With r²SCAN, we obtain for Sr2RhFeGe2 (space group #115) (keeping the Sr2RhFeSi2 lattice) a net moment of 0.4 μB per atom.
With HSE, we obtain for SrMnSb2 (space group P4/nmm) (+1.5% biaxial strain in the (001) plane, other dimensions held) a net moment of 0.0 μB per atom.
With PBEsol+SOC, we obtain for Pb2FeMoO6 (space group I4/m) a net moment of 0.4 μB per atom.
With LDA+U, we obtain for MgMoF6 (space group #225) a net moment of 0.2 μB per atom.
With HSE12s, we obtain for Al4Co5 (space group #139) a net moment of 0.9 μB per atom.
With HSE, we obtain for LaFeSe3 (space group #62) (FM state) a net moment of 0.9 μB per atom.
With HSE, we obtain for Mo3Co3Ag2 (space group Pmm2) a net moment of 0.7 μB per atom.
Calculations on Zr3MoSe6 (space group #148) with GGA-PBEsol yield a net moment of 0.1 μB per atom.
Calculations on LaNiNb2O7Cl (space group P4/mmm) with r²SCAN yield a net moment of 0.2 μB per atom.
Calculations on V2Pd3Pt3 (space group Pmmm) with GGA-PBEsol yield a net moment of 0.0 μB per atom.
Calculations on W2MnPtNi2 (space group #99) with HLE17 (remark: not the ground state) yield a net moment of 0.7 μB per atom.
With HSE, we obtain for TbPtP (space group #216) a net moment of 2.0 μB per atom.
With GGA-PBEsol, we obtain for TiMoCr2N4 (space group #25) (external pressure of 4.5 GPa) a net moment of 0.4 μB per atom.
With TASK, we obtain for SrCr2O5 (space group #11) a net moment of 0.0 μB per atom.
Calculations on BaSrLaRuO6 (space group F-43m) with PBEsol+SOC (remark: not the ground state) yield a net moment of 0.3 μB per atom.
Calculations on Ru3Co2Rh3 (space group Pmm2) (at 7.5 GPa) with BEEF-vdW yield a net moment of 0.4 μB per atom.
Calculations on Cu2RhCo4Ni (space group #123) (keeping the Ir2RhCo4Ni lattice) with vdW-DF-C09 yield a net moment of 1.0 μB per atom.
Calculations on CsCoS2 (space group #71) with r²SCAN yield a net moment of 0.9 μB per atom.
With GGA-PBEsol, we obtain for Fe3Co4Ni5 (space group #25) ((001) biaxial strain, ε_∥ = +1.5%, ε_⊥ = 0) a net moment of 1.5 μB per atom.
Calculations on Fe4Co2SiGe (space group #115) (shear strain of +6.75% between the [001] and [100] directions) with optPBE-vdW yield a net moment of 1.2 μB per atom.
When FeRh (CsCl-type, Pm-3m) is measured, the saturation moment per atom is 1.85 μB (polycrystal, 52.0 at.% Rh; high-temperature ferromagnetic phase, extrapolated to 0 K, magnetization). Calculations on FeRh (space group #51) with GGA-PBEsol (remark: not the ground state) yield a net moment of 1.0 μB per atom.
With HSE, we obtain for BaLaFe2O5 (space group #123) (FM state) a net moment of 1.0 μB per atom.
With GGA-PBEsol, we obtain for FeCo4Cu8 (space group #12) (external pressure of 8 GPa) a net moment of 0.7 μB per atom.
Calculations on hexagonal Rb2MnF6 (FM state) with LDA+U yield a net moment of 0.3 μB per atom.